Calculated properties

CuClI in P-1, No. 2, under uniaxial strain of +1.5% in the [100] direction, other dimensions fixed by r²SCAN+D3(BJ) → electronic DOS in a window of about ±0.2 eV centered on the Fermi energy 0.556 states/eV per atom, energy difference ΔE with respect to the unstrained lattice 0.227 meV atom⁻¹, tension-positive uniaxial stress 0.389 GPa